DFT results

When the aqueous cleavage of the Si-H bond of Si(SiH3)2F-H (a cluster model of silicon) by water (helped by NH3) (3 further explicit waters, etchant at 1 mol/L, associative path) is calculated with PBE0-D3(BJ)/SMD//B3LYP-D4 (remark: this method missed its lab check), the ΔG_RC relative to isolated reactants (T = 25 °C) is 22.8 kJ mol⁻¹, the ΔG_TS1 referenced to the separate reactants (Si–O bond making and H transfer, T = 25 °C) is 22.7 kJ mol⁻¹, the relative Gibbs energy of the intermediate adduct (25 °C, separated reactants taken as zero) is 17.3 kJ mol⁻¹, the ΔG(separated reactants → TS2) for Si–H bond cleavage with transfer of H at 25 °C is 42.8 kJ mol⁻¹ and the Gibbs free energy of the product complex relative to the separated reactants at 25 °C is -61.4 kJ mol⁻¹.
We ran PBEsol on the band of the rock of CH2 bonded to C and Ir (mixed with the skeletal bend at C bonded to three C and Ru; twist of CH2 bonded to C and Ir; one mode per cell) at the reacting site after the step Ru(EtCp)2 → C14H17Ru* + H* (Ru(EtCp)2 dissociates at a C-H bond of an ethyl's CH3) on clean Ir(111) (cell covering 1.0 square nanometres) (remark: such values missed their lab check in r2SCAN+rVV10; the product may have lower forms) and found that its ω_harm is 737 cm^-1.
We ran r2SCAN+rVV10 on the ligand transfer F* + TiCl4 → Cl* + TiFCl3, which hands Cl to a top Al atom (originally bonded to 6 F; already with 2 Cl in place of as many F) on alpha-AlF₃ (011̄2), 6-fold coordinated site (simulation cell with a 1.92 nm² cross-section parallel to the surface) and found that its zero-point energy contribution to the adsorption energy prior to reaction is 0.04 eV.
We ran r²SCAN on one impact of a neutral 75 eV Ar atom on clean Ru(0001) (incidence along the surface normal, lateral distance 0.77 Å to an Ru atom at the top and 1.30 Å to an Ru atom 2.0 Å below the top, slab temperature 0 K) (remark: not checked against measurements; not converged with the k-mesh; one trajectory, not a mean) and found that its residual energy change ΔE (relaxed slab and departed species at rest minus unperturbed slab and free projectile) is 6.92 eV.
We ran rev-vdW-DF2//r2SCAN+rVV10 on the reaction Zn* + PEt3(g) → Zn(PEt3)* at a top Zn atom (originally bonded to 5 F) on ZnF₂ surface with (110) orientation (simulation cell with a 1.65 nm² cross-section parallel to the surface) (remark: not checked against measurements) and found that its energy of reaction for ligand uptake is -1.93 eV.
We ran HISS on an O vacancy with added H near the Al₂O₃/GaN(0001) interface (4.8 Å deep in a-Al₂O₃ on Ga-face GaN (0001), interface 1) (remark: one site in one model; includes a wider rearrangement of the stack; the defect moves or rebonds away from this site; a lower structure may be missing; the passivant doesn't stay bonded at the defect; not checked against measurements) and found that its binding energy relative to an isolated H atom (positive if bound) with the Fermi level at the valence band maximum of GaN is 4.06 eV and its E_bind(H) (isolated-atom reference, exothermic positive, E_F at midgap of GaN) is 2.03 eV.
We ran LC-ωPBE-D3(BJ)/SMD//B3LYP-D4 on the aqueous cleavage of the Si-Si bond of SiH3-SiH3 (a cluster model of silicon) by OH⁻ (1 further explicit water, etchant at 1 mol/L, associative path) (remark: this method missed its lab check; with so few waters the barrier may be far off) and found that its Gibbs free energy of activation ΔG‡ at 25 °C for the greatest climb from the reactants or any previously reached minimum is 40.0 kJ mol⁻¹ and its log10 of the per-bond transition state theory rate in s⁻¹ at 25 °C in 1 M etchant is 5.8.
We ran detailed balance with unit sticking on r2SCAN+rVV10//rev-vdW-DF2 on adsorbed F atom on CoSi₂(110) with mixed Co–Si termination (remark: the same calculation in rev-vdW-DF2 missed its lab check on binding energies) and found that its log10 of the rate constant for desorption in s⁻¹ at 200 °C is -38.0, its log10 of the rate constant for desorption in s⁻¹ at 300 °C is -28.8 and its log10 of the rate constant for desorption in s⁻¹ at 400 °C is -22.4.
When PH3 adsorbed on Ge(111), with one Cl on each top Ge atom (coverage 0.80 per nm², intact) is calculated with ωB97M-V//r2SCAN+rVV10 (remark: not checked against measurements), the adsorption energy E_ads (negative = exothermic) is -0.15 eV.
When a free-standing 0.44 nm diameter [110] nanowire of Os2Al3 [I4/mmm] (5 atoms per repeat, as Al3Os2) is calculated with r²SCAN (remark: partly reconstructed from the ideal cut; magnetic here, unlike the bulk, perhaps spuriously), the density of states at the Fermi level is 0.180 states/(eV atom).
When the ZrCl–Cl bond-breaking step ZrCl₂* → ZrCl* + Cl* on Al-terminated D023-ZrAl₃(110) is calculated with harmonic transition-state theory on rev-vdW-DF2 (remark: this method missed its lab check on barriers), the log10 of the forward rate constant in s⁻¹ at 200 °C is 5.1, the log10 of the forward rate constant in s⁻¹ at 300 °C is 6.4, the log10 of the forward rate constant in s⁻¹ at 400 °C is 7.3 and the log10 of the reverse rate constant in s⁻¹ at 300 °C, per site at unit coverages is 7.6.
We ran r2SCAN molecular dynamics on the recoil ejection of Hf from the surface of reconstructed clean monoclinic HfO₂(001) in which each replaced O then gave way to 2 Cl, at 2.8 per nm² (θ = 0° kick along the outward normal to Hf, anchored by 4 Hf-O and 2 Hf-Cl bonds, 3.39 Å below the highest atom, 1.06 nm² cell, 0 K) (remark: not checked against measurements; may be off, as the trajectory didn't conserve energy well; it passes close to another atom) and found that its threshold energy for recoil ejection of Hf in the form of HfCl₂O is 14.8 eV.
We ran HSE06 on r2SCAN geometries on an O atom (bonded to 2 In and 1 Ga; 3.15 Å from the defect) at interstitial H (charge -1; as a hydroxyl; nearest metals Ga at 2.5 Å, Ga at 2.6 Å, Ga at 2.6 Å, In at 2.8 Å and In at 2.8 Å) in In-Ga-Zn oxide (amorphous, 3:2:1 metal atomic ratio) (remark: such values missed their lab check; a learned potential made the glass; it may ionize in a larger cell; metals trap two of the electrons, and in HSE06 such forms are almost never as stable as charge +1; includes a lasting rearrangement of the glass) and found that its ¹⁷O quadrupolar coupling constant C_Q is 5.30 MHz.
When H_i in a-In-Si-Zn-O (In:Si:Zn = 3:1:2) is calculated with HSE06 (relaxed in HSE06) (remark: a learned potential made the glass; not checked against measurements; leaves out levels buried in the valence band; some of its traps are shallow in r2SCAN, and may ionise in a larger cell), the σ across sites of the filled Kohn–Sham defect level (charge -1), hydroxyl with a trapped electron pair is 0.38 eV.
We ran r²SCAN on solute Rh atoms in MoN [Pnma] (chemical-potential range limited by precipitation of the pure elements or by vacancies forming spontaneously, without other compounds as competing phases) (remark: not checked against measurements; the perfect host can distort, which makes this less sure; this route is in doubt) and found that its activation energy for interstitial diffusion at equilibrium under Mo-rich conditions, referenced to the most stable site is 6.93 eV and its activation energy for interstitial diffusion at equilibrium under N-rich conditions, referenced to the most stable site is 7.96 eV.
When an O vacancy filled by one H in amorphous SnO₂ (mean value over the sites) is calculated with HISS (remark: a learned potential made the glass; not checked against measurements; leaves out levels buried in the valence band, so may be too shallow; some of its traps are shallow in r2SCAN, and may ionise in a larger cell), the filled Kohn-Sham defect level relative to the conduction band minimum, charge -1 is -1.16 eV.
When a bilayer of GaSe-type Ga2SSe (S-Ga-Ga-Se from the bottom) on H-MoTe2 in AbA AccA stacking (stacking sequence read from the bottom up, capital letters denote anions, lattice-matched by strain) is calculated with HSE06-D3(BJ) on r2SCAN+rVV10 geometries (remark: not checked against measurements; sensitive to the layer spacing, which this method didn't relax), the energy relative to AbA BaaB stacking is 121.05 meV per unit cell.
We ran r²SCAN on a defect pair of magnesium on the boron site and silicon on the boron site (MgB–SiB) in BN [F4̄3m] (lowest formation energy configuration for each q) (remark: not checked against measurements) and found that its lowest principal value of the elastic dipole tensor for q = +1, E_F = E_VBM (positive = expansive) is 37.6 eV, its middle principal elastic dipole moment at charge +1, Fermi level at VBM (sign convention: positive expands the crystal) is 41.7 eV and its largest principal value of the elastic dipole tensor in charge state +1 with the Fermi level at the VBM (positive for lattice expansion) is 43.0 eV.
When atomic H adsorbed on Si-terminated tetragonal WSi2(112) precovered with 4.8 CH3 per nm² (1.24 nm² cell) is calculated with rev-vdW-DF2, the smallest bond length between H of the adsorbate and W of the surface is 1.74 Å.
When the reaction Cu(hfac)2(g) + chd(g) → Cu(s) + 2 Hhfac(g) + C6H6(g) (Hhfac: hexafluoroacetylacetone (enol), chd: 1,3-cyclohexadiene, hfac: hexafluoroacetylacetonate) is calculated with RPBE//rev-vdW-DF2 (remark: this method missed its lab check, putting depositions too far uphill), the ΔE_elec of reaction is -1.25 eV, the reaction Gibbs energy at 200 °C with all gaseous species at partial pressures of 1 bar is -2.12 eV, the reaction Gibbs energy at 300 °C with all gaseous species at partial pressures of 1 bar is -2.28 eV and the reaction Gibbs energy at 400 °C with all gaseous species at partial pressures of 1 bar is -2.45 eV.
We ran HSE06 on an argon interstitial (Arᵢ) in ordered Ga₀.₇₅Al₀.₂₅P [P4̄3m] (alloy with ordered site occupancies) (remark: the carriers may be the host's own; a lower state may be missing; this method missed its lab check) and found that its charge-state transition level (2+/0) referenced to the VBM is 0.63 eV and its charge-state transition level (2+/0) under the CBM is 1.65 eV.
When SiH₂I/Mo₃Si(110) (Si termination, PF₃ precoverage 3.7 nm⁻²) (1.35 nm² of surface per periodic cell) is calculated with RPBE//rev-vdW-DF2 (remark: the same calculation in rev-vdW-DF2 missed its lab check on clean surfaces; an adsorbed state may be short-lived), the E_ads − E_ads(clean surface), positive if weaker is 0.69 eV.
When dissolved Mg in V2N [P-31m] (rich limits set by the pure elements or spontaneous vacancies, ignoring other compounds) is calculated with RPBE on r2SCAN geometries (remark: not checked against measurements), the activation energy for interstitial diffusion at equilibrium under V-rich conditions, referenced to the most stable site is 5.95 eV and the activation energy for interstitial diffusion at equilibrium under N-rich conditions, referenced to the most stable site is 7.22 eV.
When an O atom (of a hydroxyl; neighbours Zn at 2.01 Å (which has 4 O), Zn at 2.03 Å (4 O), Zn at 2.07 Å (4 O); H at 0.968 Å; 0.97 Å from the defect) at interstitial H (charge +1; as a hydroxyl; nearest metals Zn at 2.3 Å, Zn at 2.5 Å, Zn at 2.5 Å, Zn at 2.6 Å and Zn at 2.7 Å) in a-GaZnO (Ga:Zn = 1:5) is calculated with r2SCAN ΔSCF (remark: a learned potential made the glass; without the cell's charged background, about 0.2 eV higher per unit of positive charge), the O 1s core-level binding energy shift relative to the O average in the defect-free film is 1.83 eV.
When layered hexagonal (held flat) GaN with Fe on 8.33% of the cation sites (stress-free, one quasi-random Ga44Fe4N48 cell) is calculated with PBEsol (remark: not checked against measurements), the relative energy (wurtzite phase = 0) is 423.8 meV per formula unit.
When one Cs atom on free-standing monolayer 1H-WSe2 with O in place of one Se of the upper face is calculated with rev-vdW-DF2 on r2SCAN+rVV10 geometries (remark: the same calculation in r2SCAN+rVV10 missed its lab check), the adsorption energy at the most stable site, relative to the isolated atom (positive = bound) is 1.72 eV, the ΔE_TS for atom permeation, referenced to the gas-phase atom is 8.86 eV, the energy of the lowest-energy site referenced to the adatom on the pristine sheet is -0.60 eV and the energy at the top of the pass-through path measured from the adatom state on the pristine monolayer is 9.98 eV.
We ran rev-vdW-DF2 on the band of the O-H stretch of OH bonded to Al (one mode per cell) at the reacting site after the step O-AlMe(OiPr)* + H2O → O-Al(OH)(OiPr)* + CH4 (earlier: AlMe2(OiPr) monomer binds at O-H and loses Me as CH4) on InGaZnO₄ (amorphous, surface OH: 6.9 nm⁻²) (cell covering 1.2 square nanometres) (remark: not checked against measurements; one small patch, and a learned potential made the glass; the product may have lower forms) and found that its IR intensity per cell with the field normal to the surface is 18 km/mol.
When an O atom (bonded to 1 Ga and 2 Zn; 2.46 Å from the defect) at an O vacancy holding two H (charge +2; as one H on metal and a hydroxyl; the missing O was bonded to 2 Ga and 1 Zn; nearest metals Ga at 1.8 Å, Ga at 1.9 Å, Zn at 3.2 Å, Ga at 3.4 Å and Ga at 3.5 Å) in amorphous Ga-Zn oxide (Ga:Zn = 2:1) is calculated with LAK on r2SCAN geometries (remark: such values missed their lab check; a learned potential made the glass), the ¹⁷O quadrupolar coupling constant C_Q is 4.42 MHz.
We ran PBEsol ΔSCF on r2SCAN+rVV10 geometries on a Cl atom (bonded to Ta, and to Zr of the surface; one of 2 alike) of intact adsorbed TaCl5 on bare monoclinic ZrO2(-111) (coverage 0.75 per nm²) (remark: its lab check passed, but had no case like this) and found that its Cl 2p3/2 core ionization energy (relative to the vacuum level of the surface with no adsorbate, calibrated using one experimental peak) is 203.88 eV.
We ran ωB97X-D3(BJ) on the gas-phase oxidative addition Ru(CH3)Cp(CO) + CH3OH → RuH(CH3O)(CH3)Cp(CO) (remark: the path may end in a higher isomer of the product) and found that its Hirshfeld charge of the ruthenium atom in the product is 0.44 e.
When the etch step (*Sb)2GaF → the surface without it + GaF(g) (GaF leaving; once the site has reacted with 1 HF) on pristine GaSb(110) surface (simulation cell with a 1.58 nm² cross-section parallel to the surface) is calculated with r2SCAN+rVV10 (remark: not checked against measurements), the energy change of reaction through to fully separated products is 1.70 eV and the energy to desorb the gaseous product is 1.07 eV.
When a defect pair of scandium on the aluminum site and silicon on the aluminum site (ScAl–SiAl) in wurtzite AlN [P6₃mc] (charge 0, spin 1/2, about C1 symmetry, nucleus: Al with 4 N at 1.86 to 1.91 Å, 5.29 Å from the atom with the most spin) is calculated with HSE06, the ²⁷Al nuclear quadrupole coupling constant (NQCC) is 2.30 MHz, the quadrupolar asymmetry parameter η_Q is 0.51, the net spin within the atom's Voronoi cell is 0.011 electrons, the site-projected net spin of s character (PAW sphere) is 0.003 electrons, the spin-up minus spin-down p occupation in the atom's PAW sphere is 0.003 electrons and the d-orbital spin population in the atom's PAW sphere is 0.001 electrons.